Computed values

## orthorhombic In2SSe2 in Imm2, orthorhombic
mBJ results
electron effective mass: 0.24 m_e

## monoclinic KTlS in P2_1/m, monoclinic
PBEsol results
electron effective mass: 0.42 m_e

## orthorhombic In2TeMoO8 in Cmmm, orthorhombic
HSE06 results
remark: doubtful
electron effective mass: 0.58 m_e

## RbMgCuSe2 in Cmme
LDA results
electron effective mass: 0.28 m_e

## tetragonal AgMg2BO4 in I-42m, tetragonal
rVV10 results
electron effective mass: 0.36 m_e

## orthorhombic IrGaS in Pmn2_1, orthorhombic
MS2 results
electron effective mass: 0.56 m_e

## Zn5S2Se2Te in I-4m2
PBEsol results
electron effective mass: 0.11 m_e

## K3La2TbS6 in C2/m
SCAN+rVV10 results
remark: doubtful
electron effective mass: 8.41 m_e

## orthorhombic CaYAgSSe2 in Cmcm, orthorhombic
PBEsol results
electron effective mass: 0.77 m_e

## hexagonal RbBeSb in P-6m2, hexagonal
AM05 results
electron effective mass: 0.46 m_e

## triclinic BaPb3Ga4O10 in P1, triclinic
MS-B86bl results
electron effective mass: 0.91 m_e

## triclinic Sn5PbO8 in P-1, triclinic
rVV10 results
remark: doubtful
electron effective mass: 0.93 m_e

## tetragonal BaIn2O4 in I4_1/amd, tetragonal
HISS+SOC results
electron effective mass: 0.33 m_e

## orthorhombic KRbCdFCl3 in Imm2, orthorhombic
OFR2 results
electron effective mass: 0.47 m_e

## monoclinic Cu2CdSiS2Te2 in C2, monoclinic
PBEsol results
electron effective mass: 0.11 m_e

## orthorhombic CaCdO2 in Pnma, orthorhombic
r²SCAN results
electron effective mass: 0.30 m_e

## tetragonal CuLu3Sb2Te2 in P-4m2, tetragonal
HISS results
electron effective mass: 0.89 m_e

## trigonal Mg2MnHgTe4 in P3m1, trigonal
PBEsol results
remark: not the ground state; doubtful: the gap is so narrow that the bands may be inverted
electron effective mass: 0.12 m_e

## monoclinic In2S2BrI in Cm, monoclinic
r2SCAN+D3(BJ) results
electron effective mass: 0.26 m_e

## tetragonal KZn2AlS4 in I-42m, tetragonal
EV93 results
electron effective mass: 0.25 m_e

## tetragonal ZnHfN2 in I-42d, tetragonal
PBEsol results
electron effective mass: 0.60 m_e

## TaO2At in Cmcm
r2SCAN+D3(BJ) results
electron effective mass: 0.48 m_e

## orthorhombic Cs4KClI4 in Immm, orthorhombic
r²SCAN results
electron effective mass: 0.37 m_e

## triclinic YLu2ScO6 in P1, triclinic
r²SCAN results
electron effective mass: 0.51 m_e